Compound	Case	Method	Equilibrium length of the product's new Ge-O bond [Å]	Equilibrium length of the product's new Ge-H bond [Å]
H/Ge(100)-(2×1) with H-Ge-Ge-H dimers	etch step (*Ge)2(*GeH)Ge(OH) + H2O(g) + H2O(g) → (*Ge)2Ge(OH)2 + *GeH2 + H2O(g) (H2O breaking the Ge-Ge dimer bond, with a second H2O as the proton's relay), 1.28 nm² slab model	r²SCAN+rVV10	1.79	1.54